Task: estimate the SevenNet-0 (machine-learned potential) result for orthorhombic ordered Ge<sub>0.75</sub>Si<sub>0.25</sub>O<sub>2</sub> [Immm, No. 71].
Answer: formation energy from the elements -1.88 eV per atom